First-principles data

According to r²SCAN, Cs2NbI6 [Fm-3m] (+2.4% biaxial strain in the (110) plane, other dimensions held) (remark: doubtful: a missing or small moment may come from starting with too little spin, or none) has a DOS near E<sub>F</sub> (about ±0.2 eV) of 1.238 states/eV per atom.
According to LDA, trigonal Sc<sub>3</sub>TiSn<sub>2</sub>N<sub>2</sub> [P3m1] (+1.6% biaxial strain in the (0001) plane, other dimensions held) has a DOS near E<sub>F</sub> (about ±0.2 eV) of 0.430 states/eV per atom.
According to GGA-PBEsol, trigonal Pb<sub>4</sub>Sn<sub>2</sub>STe<sub>5</sub> [P3m1] has an atomic volume of 31 Å³ per atom.
At the rVV10 level, C7H6ClN3O4S2 [P1] (remark: doubtful: the cell isn't fully relaxed) shows an E<sub>form</sub> of -0.3 eV atom⁻¹.